Calculated properties

Mo3N6VZr2 (space group P312) by PET-OMat-S (machine-learned potential) → compression modulus 288 GPa
I2MoO2 (space group C2/c), at 6 GPa by r²SCAN+rVV10 (remark: without LO-TO splitting) → highest optical phonon frequency at Γ 875 cm^-1
Cd2K2Li2SSe3 (space group C2) by GGA-PBEsol → V/N 24 Å3/atom
MgCdZn5Se7 (space group R3m) by HSE → V/N 24 Å3/atom
Mg2Se4TeZn3 (space group Imm2), at 6 GPa by r²SCAN (remark: without LO-TO splitting) → highest optical phonon frequency at Γ 367 cm^-1
Cu10GeSn (space group C2/m), at 1.5 GPa by r²SCAN → V/N 12 Å3/atom
Al3La (space group Pm-3m) by optB86b-vdW → V/N 22 Å3/atom
AsMgPSn (space group I212121), on the lattice of MgGeAsP by r²SCAN → softest optical mode frequency at q = 0 (negative if unstable) 56.07 cm^-1, average ε∞ 8.439, isotropically averaged refractive index n(λ → ∞) 2.905
CoNiP4W2 (space group P-3m1) by DFT-LDA → E_f -0.6 eV per atom
LaLuTa2O8 (space group C2) by DFT-LDA (remark: doubtful: it includes the strain energy of another functional's geometry) → E_f -3.6 eV per atom
Ca2MoSeO8 (space group I-4) by DFT-LDA → compression modulus 100 GPa
H6NaOsSc (space group F-43m) by GGA-PBEsol → theoretical band gap 2.7 eV